First-principles data

## AlAs [No. 216], Cu_i at the 90° As-core Shockley partial, Burgers vector 1/6⟨112⟩, line along ⟨110⟩, glide plane (111), core structure: glide set, with the double-period reconstruction, one defect per 16.1 Å of line
HSE06 on r²SCAN geometries results
remark: not checked against measurements
ground-state charge of the core-segregated defect with EF at the middle of the band gap: -1 e
stable q (bulk site, EF − EV = Eg/2): 1 e

## C [No. 227], Ge replacing C at the 90° Lomer dislocation, Burgers vector 1/2⟨110⟩, line along ⟨110⟩, glide plane (001), core structure: 5/7 ring, one defect per 10.1 Å of line
HSE06 on r²SCAN geometries results
remark: not checked against measurements; the crystal between the cell's cores is strongly sheared
ground-state charge of the core-segregated defect with EF at the middle of the band gap: 0.00 e
stable q (bulk site, EF − EV = Eg/2): 0.00 e

## AlSb [No. 216], Cu_i at the 30° Sb-core Shockley partial, Burgers vector 1/6⟨112⟩, line along ⟨110⟩, glide plane (111), core structure: glide set, with its core atoms paired along the line, one defect per 17.5 Å of line
HSE06 on r²SCAN geometries results
remark: not checked against measurements
ground-state charge of the core-segregated defect with EF at the middle of the band gap: -1 e
stable q (bulk site, EF − EV = Eg/2): 1 e
ε(+1/-1) − E_VBM in the bulk: 1.24 eV

## interstitially incorporated Y in amorphous In2O3, Fermi level in the centre of the gap
HSE06 on r²SCAN geometries results
remark: not checked against measurements; a learned potential made the glass
stable charge state q: 3 e

## SiC [No. 186], C_Si at an a-type edge threading dislocation, polytype 4H, 1/3⟨11-20⟩(1-100) slip system, ξ = [0001], minimum-energy core among those found, linear defect density of 1 per 10.1 Å
HSE06 on r²SCAN geometries results
remark: not checked against measurements
ground-state charge of the core-segregated defect with EF at the middle of the band gap: 0.00 e
stable q (bulk site, EF − EV = Eg/2): 0.00 e

## ZnO [P63mc], Hg on Zn's site at the threading mixed (a+c) dislocation, Burgers vector 1/3⟨11-23⟩, line along [0001], glide plane (1-100), lowest core structure found, one defect per 10.4 Å of line
HSE06 on r²SCAN geometries results
remark: not checked against measurements
ground-state charge of the core-segregated defect with EF at the middle of the band gap: 0.00 e
stable q (bulk site, EF − EV = Eg/2): 0.00 e

## an extra Sr atom in amorphous AlN, Fermi level at mid-gap
HSE06 on r²SCAN geometries results
remark: not checked against measurements; a learned potential made the glass
stable charge state q: 2 e

## amorphous SiOCN with 11% H and one added Ag atom, Fermi level in the centre of the gap
r2SCAN results
remark: not checked against measurements; the glass is a bond-switching model
stable charge state q: 1 e

## an extra Pd atom in amorphous InGaZnO4, Fermi level at mid-gap
DD-PBE0 on r²SCAN geometries results
remark: not checked against measurements; a learned potential made the glass
stable charge state q: 2 e

## InP [No. 216], substitutional Ga on the P site at the In-core 90° Shockley partial, Burgers vector 1/6⟨112⟩, line along ⟨110⟩, glide plane (111), core structure: glide set, with the double-period reconstruction, one defect per 16.7 Å of line
HSE06 on r²SCAN geometries results
remark: not checked against measurements
most stable charge state at the dislocation core with the Fermi level 64% of the way up the gap: 2 e
stable q (bulk site, EF 64% of the way from VBM to CBM): -1 e
ε(+1/0) − E_VBM in the bulk: 0.52 eV
ε(0/-1) − E_VBM in the bulk: 0.77 eV
ε(-1/-2) − E_VBM in the bulk: 1.09 eV

## an extra Mo atom in amorphous Al2SiO5, Fermi level at mid-gap
PBEsol on r²SCAN geometries results
remark: not checked against measurements; a learned potential made the glass; a higher charge may be more stable
stable charge state q: 2 e

## GaP [F-43m], Si on P's site at the Ga core of the 30° Shockley partial, Burgers vector 1/6⟨112⟩, line along ⟨110⟩, glide plane (111), core structure: glide set, with its core atoms paired along the line, one defect per 15.4 Å of line
HSE06 on r²SCAN geometries results
remark: not checked against measurements
ground-state charge of the core-segregated defect with EF at the middle of the band gap: -1 e
stable q (bulk site, EF − EV = Eg/2): -1 e
ε(0/-1) − E_VBM in the bulk: 0.14 eV

## GaAs [F-43m], As vacancy at the Ga core of the Lomer edge dislocation, Burgers vector 1/2⟨110⟩, line along ⟨110⟩, glide plane (001), core structure: 5/7 ring, one defect per 16.0 Å of line
HSE06 on r²SCAN geometries results
remark: not checked against measurements; the crystal between the cell's cores is strongly sheared
most stable charge state at the dislocation core with the Fermi level 47% of the way up the gap: 1 e
stable q (bulk site, EF 47% of the way from VBM to CBM): 1 e
ε(+3/+1) − E_VBM in the bulk: 0.08 eV
ε(+1/-1) − E_VBM in the bulk: 0.80 eV
ε(-1/-3) − E_VBM in the bulk: 1.13 eV

## an extra Pt atom in hydrogenated amorphous silicon carbonitride (SiCN:H) with 39% H, Fermi level at mid-gap
HSE06 on r²SCAN geometries results
remark: not checked against measurements; the glass is a bond-switching model
stable charge state q: 0.00 e